Calculated properties

cubic Cu₂SnO₄ (Fd3̄m, cubic) by MACE-MPA-0 (machine-learned potential) => min. optical phonon freq. at Γ (imag. as negative) 56.30 1/cm
monoclinic BaNaAgSnSe₄ (C2, monoclinic), at p = 1 GPa by r2SCAN+D3(BJ) => min. optical phonon freq. at Γ (imag. as negative) 30.12 1/cm, direction-averaged optical dielectric constant 6.100, directionally averaged long-wavelength refractive index 2.470
hexagonal lithium chloride (LiCl) (P6₃mc, hexagonal), [0001]–[112̄0] shear strain: +4.5% by LDA => min. optical phonon freq. at Γ (imag. as negative) 77.58 1/cm
monoclinic InTl₄AlSb₆ (Cm, monoclinic) by PET-OMAD-S (machine-learned potential) => min. optical phonon freq. at Γ (imag. as negative) 25.63 1/cm